First-principles data

| Crystal | Space group | Case | Method | Computed electronic band gap [eV] |
|---|---|---|---|---|
| monoclinic ordered In0.5Ga0.5S0.75Se0.25 | Cm | freestanding sheet, 1L | SCAN | 2.2 |
| hexagonal BaHfAs2 | P63/mmc | - | DFT-LDA | 0.0 |
| hexagonal Nb4B2SnAs | P-6m2 | - | HSE06 hybrid DFT | 0.0 |
| orthorhombic AgBi3O4Br2 | Amm2 | (110) facet, 7.8 Å thick film | HSE12 | 3.2 |